Computed values

a single Cr adatom at a close-packed step of Au(100) / r2SCAN+rVV10 / first-neighbor distance to Au at the foot of the step: 2.68 Å / atoms-in-molecules (Bader) charge at the step foot: 0.86 e / absolute Hirshfeld spin moment at the foot of the step: 4.29 Bohr magnetons